Simulation summary

1. SiH4 adsorbed on α-cristobalite SiO2(101) with 4.9 Si-CH3 per nm², coverage 0.61 per nm², intact: RPA+rSE@PBEsol//r²SCAN+rVV10 (remark: not checked against measurements) adsorption energy (negative if bound) -0.16 eV